With DFT (r2SCAN), we obtain for the oxygen-beryllium pair (OP–BeIn) in zinc-blende InP (charge +2, Cs symmetry, local vibrational mode: the 5th highest of 8 found about its light atoms) a harmonic vibrational frequency of 365 cm-1 and a harmonic vibrational frequency with ¹⁸O substituted for ¹⁶O at the defect O atom of 365 cm-1.
With hybrid DFT (HSE06), we obtain for a regular Si atom (as a self-trapping site) near the interface of amorphous HfO2 on amorphous SiO2 (at a depth of 2.9 Å in amorphous SiO2 from interface 1, 4-fold coordinated by O) (remark: one site in one model; a nearby site is lower; not converged with the cell's size; this method missed its lab check) an effective U for charge state -1 of -0.60 eV.
With rev-vdW-DF2, we obtain for the reaction Co(tmeda)Cl* + Al(CH3)3Cl* → Co(tmeda)(CH3)Cl* + Al(CH3)2Cl* on Co(0001) (tmeda: tetramethylethylenediamine) (remark: this method missed its lab check; a pose with a barely broken bond is lower; a bond is so stretched that an adsorbate may be little more than its pieces; the barrier may be far too high, as the path may not begin at the reactant's lowest pose; the path's real top is probably higher; only an estimate, as no saddle converged; a reactant or product has no intact minimum) an activation barrier from reactants adsorbed at infinite separation of 1.08 eV.
Calculations on a C atom (in C10H14IrO4; bonded to H and 2 C; one of 2 alike) of the adsorbed product of the step O-H* + Ir(acac)3 → O-Ir(acac)2* + Hacac on hydroxyl-covered monoclinic HfO2(-111) with OH densities of 2.3 nm⁻² (terminal) and 2.3 nm⁻² (bridging) (surface concentration Γ = 0.76 nm⁻²) with r2SCAN+rVV10 (remark: the product may have lower forms) yield a r(C-H) of 1.08 Å, a carbon–carbon bond length of 1.40 Å and a z coordinate relative to the highest non-hydrogen atom of the slab without adsorbate of 2.1 Å.